Relaxed structures from a DFT study of a vacancy of Ge next to interstitial F in Ge (Fd-3m); at the measured lattice

They can include metastable forms, forms that only their symmetry keeps from distorting, and reference structures, such as a clean host or a free molecule. Many lattices were held, and may come from another functional. Learned potentials proposed many of the starting structures, and made any amorphous part.

A supercell with the defect (1 F and 215 Ge atoms, charge -3), relaxed in r2SCAN:
216
Lattice="-16.9712 0.0001 0 -0.0001 16.9732 0 0 0 -16.9735" pbc="T T T"
F -2.976 8.397 -16.679
Ge -16.276 0.699 -16.261
Ge -10.63 0.684 -16.262
Ge -4.95 0.69 -16.266
Ge -13.448 3.54 -16.254
Ge -7.839 3.476 -16.26
Ge -2.131 3.545 -16.276
Ge -5.087 6.228 -16.269
Ge -10.624 6.364 -16.266
Ge -13.469 9.197 -16.258
Ge -7.77 9.184 -16.276
Ge -16.322 11.965 -16.272
Ge -10.614 12.011 -16.261
Ge -13.452 14.835 -16.262
Ge -7.774 14.838 -16.256
Ge -2.118 14.818 -16.258
Ge -16.321 6.458 -16.185
Ge -4.855 11.964 -16.184
Ge -0.835 8.148 -15.101
Ge -3.163 10.487 -15.094
Ge -12.013 2.134 -14.854
Ge -6.348 2.127 -14.855
Ge -0.709 2.137 -14.857
Ge -14.872 4.975 -14.874
Ge -9.186 4.967 -14.855
Ge -3.501 4.997 -14.853
Ge -12.035 7.79 -14.854
Ge -6.318 7.814 -14.853
Ge -9.177 10.606 -14.856
Ge -6.339 13.413 -14.876
Ge -9.179 16.273 -14.854
Ge -3.525 16.252 -14.854
Ge -14.857 10.631 -14.821
Ge -12.012 13.444 -14.842
Ge -0.683 13.431 -14.821
Ge -14.842 16.275 -14.842
Ge -2.02 6.515 -13.573
Ge -4.797 9.294 -13.574
Ge -4.927 3.561 -13.453
Ge -7.753 6.387 -13.453
Ge -13.429 0.723 -13.434
Ge -7.762 0.711 -13.438
Ge -2.119 0.71 -13.441
Ge -16.268 3.557 -13.441
Ge -10.602 3.553 -13.437
Ge -13.454 6.371 -13.438
Ge -16.274 9.164 -13.447
Ge -10.604 9.195 -13.441
Ge -13.424 12.026 -13.425
Ge -7.757 12.019 -13.441
Ge -2.15 12.018 -13.441
Ge -4.944 14.833 -13.44
Ge -16.26 14.864 -13.426
Ge -10.591 14.857 -13.434
Ge -0.738 5.008 -12.09
Ge -3.512 7.802 -12.099
Ge -6.305 10.577 -12.091
Ge -14.859 2.136 -12.028
Ge -9.184 2.13 -12.032
Ge -3.528 2.136 -12.031
Ge -12.027 4.966 -12.031
Ge -6.349 4.966 -12.033
Ge -14.844 7.806 -12.017
Ge -9.178 7.787 -12.031
Ge -12.008 10.612 -12.012
Ge -0.679 10.636 -12.04
Ge -14.84 13.447 -12.012
Ge -9.179 13.428 -12.028
Ge -3.511 13.445 -12.015
Ge -12.016 16.271 -12.023
Ge -6.349 16.26 -12.031
Ge -0.703 16.278 -12.011
Ge -16.264 0.721 -10.599
Ge -10.601 0.712 -10.612
Ge -4.938 0.708 -10.619
Ge -13.444 3.548 -10.614
Ge -7.769 3.545 -10.623
Ge -2.105 3.565 -10.637
Ge -16.27 6.367 -10.633
Ge -10.605 6.377 -10.619
Ge -4.919 6.396 -10.647
Ge -13.425 9.192 -10.593
Ge -7.748 9.21 -10.638
Ge -2.111 9.204 -10.645
Ge -16.258 12.028 -10.595
Ge -10.593 12.023 -10.599
Ge -4.948 12.016 -10.632
Ge -7.767 14.843 -10.614
Ge -13.429 14.857 -10.594
Ge -2.123 14.862 -10.592
Ge -12.032 2.123 -9.204
Ge -6.36 2.121 -9.211
Ge -0.713 2.142 -9.2
Ge -14.865 4.961 -9.202
Ge -9.193 4.954 -9.211
Ge -3.533 4.961 -9.218
Ge -12.008 7.787 -9.186
Ge -6.353 7.782 -9.218
Ge -0.709 7.789 -9.215
Ge -14.84 10.614 -9.182
Ge -9.171 10.602 -9.2
Ge -3.526 10.607 -9.215
Ge -12.017 13.431 -9.183
Ge -6.354 13.422 -9.202
Ge -0.701 13.446 -9.183
Ge -14.855 16.27 -9.183
Ge -9.191 16.255 -9.203
Ge -3.527 16.28 -9.185
Ge -13.443 0.711 -7.77
Ge -7.776 0.699 -7.792
Ge -2.11 0.711 -7.778
Ge -16.273 3.548 -7.775
Ge -10.615 3.538 -7.792
Ge -4.946 3.539 -7.799
Ge -13.447 6.373 -7.785
Ge -7.775 6.369 -7.8
Ge -2.12 6.371 -7.794
Ge -16.274 9.196 -7.779
Ge -10.604 9.205 -7.78
Ge -4.944 9.195 -7.794
Ge -13.434 12.021 -7.759
Ge -7.767 12.014 -7.775
Ge -2.119 12.012 -7.779
Ge -10.603 14.844 -7.77
Ge -4.942 14.84 -7.785
Ge -16.266 14.853 -7.759
Ge -14.866 2.123 -6.359
Ge -9.201 2.113 -6.377
Ge -3.54 2.115 -6.383
Ge -12.037 4.949 -6.374
Ge -6.368 4.946 -6.385
Ge -0.712 4.967 -6.359
Ge -14.858 7.786 -6.36
Ge -9.201 7.776 -6.384
Ge -3.527 7.788 -6.373
Ge -6.348 10.604 -6.36
Ge -9.191 13.421 -6.359
Ge -3.529 13.429 -6.36
Ge -12.032 16.255 -6.361
Ge -6.366 16.25 -6.374
Ge -12.024 10.6 -6.348
Ge -0.708 10.607 -6.349
Ge -14.859 13.428 -6.347
Ge -0.715 16.262 -6.348
Ge -4.951 0.693 -4.962
Ge -7.786 3.528 -4.964
Ge -2.124 3.512 -4.971
Ge -10.621 6.364 -4.963
Ge -4.955 6.36 -4.971
Ge -7.805 9.192 -4.973
Ge -16.272 0.703 -4.934
Ge -10.617 0.696 -4.949
Ge -13.453 3.538 -4.946
Ge -16.276 6.381 -4.931
Ge -13.461 9.204 -4.93
Ge -2.125 9.19 -4.932
Ge -16.271 12.016 -4.919
Ge -10.611 12.015 -4.934
Ge -4.934 12.011 -4.931
Ge -13.445 14.843 -4.937
Ge -7.777 14.834 -4.946
Ge -2.111 14.826 -4.93
Ge -6.373 2.103 -3.551
Ge -9.211 4.94 -3.552
Ge -3.545 4.914 -3.573
Ge -6.406 7.769 -3.579
Ge -12.038 2.114 -3.537
Ge -0.711 2.126 -3.521
Ge -14.855 4.961 -3.526
Ge -12.035 7.776 -3.543
Ge -0.683 7.821 -3.499
Ge -14.904 10.57 -3.487
Ge -9.189 10.605 -3.521
Ge -3.495 10.631 -3.499
Ge -12.036 13.423 -3.521
Ge -6.354 13.431 -3.526
Ge -0.746 13.382 -3.487
Ge -9.2 16.248 -3.537
Ge -14.865 16.251 -3.521
Ge -3.539 16.252 -3.543
Ge -2.1 6.303 -2.184
Ge -5.017 9.212 -2.19
Ge -13.45 0.699 -2.113
Ge -7.786 0.69 -2.124
Ge -2.124 0.689 -2.121
Ge -10.624 3.528 -2.124
Ge -4.964 3.511 -2.133
Ge -16.274 3.552 -2.103
Ge -13.449 6.38 -2.107
Ge -7.805 6.35 -2.134
Ge -10.625 9.191 -2.121
Ge -13.468 12.012 -2.113
Ge -7.762 12.012 -2.102
Ge -16.275 14.818 -2.112
Ge -10.615 14.837 -2.113
Ge -4.934 14.837 -2.107
Ge -16.374 9.28 -1.975
Ge -2.035 11.912 -1.974
Ge -3.849 7.469 -0.968
Ge -14.86 2.123 -0.697
Ge -9.231 2.083 -0.716
Ge -3.537 2.109 -0.71
Ge -12.037 4.948 -0.711
Ge -6.461 4.854 -0.729
Ge -0.685 4.984 -0.668
Ge -14.888 7.781 -0.71
Ge -9.205 7.777 -0.711
Ge -12.041 10.603 -0.701
Ge -6.329 10.628 -0.669
Ge -14.883 13.403 -0.669
Ge -9.192 13.427 -0.698
Ge -3.534 13.399 -0.71
Ge -12.039 16.248 -0.7
Ge -0.712 16.246 -0.7
Ge -6.366 16.251 -0.712
Ge -0.973 10.342 -0.269
